Formula & Space group & Functional & Rigidity modulus [GPa] & Tensile modulus [GPa] \\
\hline
CdCN2 & R-3m & r²SCAN+rVV10 & 21.1 & 59.1 \\
lithium tetrafluoroberyllate & I-42m & r²SCAN+rVV10 & 16.4 & 43.9 \\
Ba2AsCl & P3m1 & r²SCAN+rVV10 & 12 & 31.5 \\
GdIr4B4 & P42/n & r²SCAN & 73.9 & 202 \\